Calculated properties

Compound  Space group  Case  Theory  Remark  Result
IrPt  -  (001) film, about 8 Å thick, with Ni for the outermost Ir  r2SCAN  -  DOS within ~0.2 eV of EF 1.465 states/eV per atom
CaInAlF6  No. 149  neutral interstitial Cu, 27 atoms per supercell  PBEsol  -  total magnetic moment per cell 1 μ_B; largest on-site spin moment 0.180 μ_B
Zr3AlN  No. 63  -  PBEsol  -  Debye characteristic temperature from elastic data 500.0 K
β-silver gallium oxide  -  substitutional Zn on the Ga site, 1 out of 8  r2SCAN  doubtful  substitution energy E_sub 2.7 eV
In2Al2BAs5  No. 160  -  MACE-MPA-0 (machine-learned potential)  without LO-TO splitting  highest optical phonon frequency at Γ 459 1/cm
chalcopyrite zinc tin arsenide  -  substitutional Ga on the Zn site, 1 out of 8  r2SCAN  doubtful  substitution energy E_sub 0.6 eV
inverse Heusler Mn2CoGa  No. 216  -  PET-OMat-S (machine-learned potential)  -  ΔEf -0.1 eV atom⁻¹
Sc3AuAl2  -  (110) surface slab, about 10 Å thick, with gallium in place of the outermost aluminum  PBEsol  -  E_vac − EF 3.9 eV